First-principles data

crystal  system  functional  remark  result
zinc-blende BP  C substitutional on B, in the q = +1 charge state  HSE06  -  C–P interatomic distance (4 closest P neighbours) 1.92 Å; stretching force constant between carbon and each of its 4 nearest phosphorus atoms 7.6 eV/Å²
rutile TiO2 with 1 Be for Ti and 1 O vacancy in 12 formula units  lowest arrangement found, stress-free, space group P1  DD-PBE0 on r2SCAN+rVV10 geometries  not checked against measurements  calculated energy band gap 3.40 eV
the reaction cyclo[CH(SiH3)CHCHCHCH]* → cyclo[CH(SiH2)CHCHCHCH]* + H* on Ru/Si-terminated CsCl-type RuSi(110)  -  harmonic transition-state theory on optB88-vdW//rev-vdW-DF2  the same calculation in rev-vdW-DF2 missed its lab check on barriers; it probably has a faster way to split  base-10 logarithm of the forward reaction rate constant in s⁻¹ at 200 °C 10.8; base-10 logarithm of the forward reaction rate constant in s⁻¹ at 300 °C 11.2; base-10 logarithm of the forward reaction rate constant in s⁻¹ at 400 °C 11.5; log10 of the reverse rate coefficient in s⁻¹ per surface site at 300 °C, for unit coverages of the reacting species 10.4; log₁₀ of the surface reaction probability per collision from the gas phase at 300 °C 0.0
gas-phase dissociative electron attachment e⁻ + GaMe(SiMe3) → Ga(SiMe3) + CH3⁻  -  B2GP-PLYP-D3(BJ)//ωB97X-D3(BJ)  not checked against measurements  thermochemical threshold at 0 K 1.83 eV
amorphous Al2O3 film surface with an areal OH density of 7.2/nm²  imidazole adsorbed, 1.11 nm² supercell, gas pressure 10 Pa  transition-state theory on optB88-vdW//r2SCAN+rVV10  not checked against measurements; one patch of a glass that a learned potential made; the slab has a lower form  log10(θ) at adsorption-desorption equilibrium for the intact molecule, 250 °C, reactions ignored 0.0
clean Si(111)-(2×2) adatom reconstruction  reaction Si2H6(g) → Si2H5* + H* (dissociative adsorption; Si2H5 goes to the Si rest atom and H to the Si adatom) at an adatom and the nearest rest atom (bare Si and bare Si), lateral cell area of 1.54 nm²  r2SCAN+rVV10  -  ZPE shift of the forward reaction barrier, from the adsorbed state -0.08 eV; ZPE contribution to the saddle-point energy relative to the separated reactants -0.05 eV; change in the pre-reaction adsorption energy on including ZPE 0.03 eV; zero-point energy correction to the reaction energy from the separated reactants to the product 0.05 eV
gaseous MoOCl(OEt)⁻  anion of: chloro(ethoxo)oxomolybdenum  ωB97M-V//ωB97X-D3(BJ)  -  ground-state multiplicity 2
180° domain wall on (10-10) in R3c LiTaO3  X domain wall under a biaxial strain of -1% normal to the polar axis  PBEsol  -  domain wall width 2ξ from a tanh fit 2.0 Å
non-crystalline InGaZnO4 formed by cooling at 270 kelvin per picosecond  O atom (bonded to 2 In, 1 Ga and 1 Zn; 2.89 Å from the defect) at interstitial H (charge -1; as H on metal; nearest metals Zn at 1.7 Å, In at 1.9 Å, Zn at 2.6 Å, Ga at 2.8 Å and Ga at 3.0 Å)  r²SCAN  not checked against measurements; a learned potential made the glass; usually not the lowest form at this charge; without the cell's charged background, about 0.2 eV higher per unit of positive charge; with the core hole its sign may differ  initial-state contribution to the O 1s binding energy shift from the average over O atoms in the defect-free film 0.38 eV; O 1s BE shift (initial state only, same atom, defective minus pristine) -0.25 eV
gas-phase dissociative electron attachment e⁻ + ZnEt(CF3) → Zn(CF3) + C2H5⁻  -  PBE0-D3(BJ)//ωB97X-D3(BJ)  not checked against measurements  thermochemical threshold at 0 K 3.14 eV
gaseous P(SiH3)3  name: tris(silyl)phosphine  binary-encounter-Bethe (BEB) theory on Hartree-Fock orbitals with an ωB97M-V threshold  not checked against measurements  maximum of the total ionization cross section σ_ion(E) for electron collisions 16.5 Å²; incident electron energy at maximum ionization cross section 60 eV
pristine CoSi2(111) terminated by a complete Si–Co–Si triple layer  F atom (in C2F3O; bonded to C; one of 3 alike) of reacted CF3COOH (split into OH (on Co and Si) and C2F3O (on Co and Si)), surface coverage 0.91 nm⁻²  RPBE ΔSCF on r2SCAN+rVV10 geometries  its lab check passed, but had no case like this; other products may be lower  Fermi-referenced F 1s XPS binding energy calibrated to a single measured peak 687.08 eV
pseudomorphic Co on bare cubic TaN(100)  -  PBEsol  the same calculation in r2SCAN+rVV10 missed its lab check on wetting; a layer relaxed to another structure in this method; a soft, vacancy-free slab, unlike the real crystal; the slab's layers can slide, which moves energies by 0.2 eV  layer 3 addition energy per atom, relative to the equilibrium bulk metal 0.18 eV
Ru(0001)-(2×2) with 0.25 ML of O in hcp sites  C atom (bonded to 3 H and Si; C-Si 1.90 Å) of intact adsorbed SiMe4, surface coverage 0.99 nm⁻²  PBEsol ΔSCF on r2SCAN+rVV10 geometries  its lab check passed, but had no case like this  Fermi-referenced C 1s XPS binding energy calibrated to a single measured peak 283.46 eV
monoclinic HfO2(-111) hydroxylated to 2.3 bridged and 2.3 terminal OH groups/nm²  C atom (bonded to 2 H, O and C; one of 4 alike) of intact adsorbed Si(OEt)4, surface coverage 0.76 nm⁻²  PBEsol ΔSCF on r2SCAN+rVV10 geometries  its lab check passed, but had no case like this  BE(C 1s) relative to E_vac of the surface prior to adsorption (single-line experimental calibration) 291.31 eV
Pca2₁ HfO2 with 12.5% Gd on cation sites, compensated by vacancies on 3.12% of O sites  (111) layer biaxially strained by -2%, one Hf28Gd4O62 quasirandom cell, no configurational averaging  r2SCAN+rVV10  -  volume per cation site 33.44 Å^3; average polar anion displacement relative to the fluorite structure 0.244 Å; mean of the two in-plane normal stresses (positive in tension) -6.2 GPa